DFT results

| Compound | Space group | System | Method | Remark | Result |
|---|---|---|---|---|---|
| Mg2YAg | Imm2, #44 | - | PBEsol | - | Debye characteristic temperature from elastic data 284.2 K |
| α-magnesium sesquicarbide | - | (001) surface plane, 7.4 Å thin film | HSE06 | - | computed smallest direct gap 1.846 eV |
| Nb5Bi | C2/m, #12 | bismuth-site tin, 1 out of 4 | HSE06 | doubtful: it includes the strain energy of another functional's geometry | ΔE_sub -0.8 eV |
| ZnIn2GeN4 | I-42m | (100) surface, 11.9 Å film | HSE06 | doubtful: it includes the strain energy of another functional's geometry | surface energy 2.6 J/m2 |
| C15 TiCo2 | - | cobalt-site gold, 1 out of 16 | r2SCAN | doubtful | total spin magnetic moment of the cell 13.3 Bohr magnetons |
| ZrGe2N4 | R3m | Sn substituting for Ge (3-fold site), 1 in 8 | PBEsol | - | computed max. energy gap near E_F 0.938 eV; computed E_LUMO − E_HOMO 0.938 eV |
| HfRhNi4 | F-43m | - | r2SCAN | - | cell parameter a 6.672 Å |
| Co2In3 | P-3m1 | Zn substituting for Co, 1 in 12 | HSE12s | doubtful: the cells may differ in a second way, such as a distortion that only some of them made, so their differences needn't come from the stated change | N(E) within ~0.4 eV of E_F 0.288 states/eV per atom; spin polarization near the Fermi level -3.39 %; total spin magnetic moment of the cell 18.94 Bohr magnetons; maximum site-projected spin moment 1.931 Bohr magnetons |
| La3Zn2Ga | P4/mmm, #123 | zinc-site silver, 1 out of 8 | HSE06 | - | ΔE_sub 0.1 eV |
| V15Al | Pm-3m | neutral B interstitial, 32-atom cell | r2SCAN | - | N(E) within ~0.4 eV of E_F 1.201 states/eV per atom |
| BaAuGa2 | - | (11-20) film, about 9 Å thick (on the ordered crystal's own axes) | PBEsol | - | work function Φ 3.1 eV |
| chrome carbide (Cr3C2) | R-3c, #167 | (0001) surface plane, 4.5 Å thin film | PBEsol+DMFT | - | largest persistent d-electron local moment in the paramagnet 0.539 Bohr magnetons; largest instantaneous d-shell magnetic moment 1.986 Bohr magnetons; quasiparticle mass renormalization 1.533 |